{"compound": "uncovered (111) face of copper", "system": "surface Cu atom (bonded to 9 Cu, and to N of the adsorbate; 0.1 Å above the adsorbate-free surface's top heavy atom; one of 2 alike) beside intact adsorbed ethylenediamine, adsorbed at a surface density of 1.14 × 10¹⁴ per cm²", "method": "r2SCAN ΔSCF on r2SCAN+rVV10 geometries", "remark": "its lab check passed, but had no case like this", "core-level Cu 2p3/2 binding energy (from the Fermi level, calibrated to one measured line) [eV]": 932.53, "core-level Cu 2p3/2 binding-energy shift (relative to the substrate's own line) [eV]": -0.28, "initial-state part of the Cu 2p3/2 shift (relative to the substrate's own line) [eV]": -0.22, "final-state (screening) part of the Cu 2p3/2 shift (relative to the substrate's own line) [eV]": -0.06}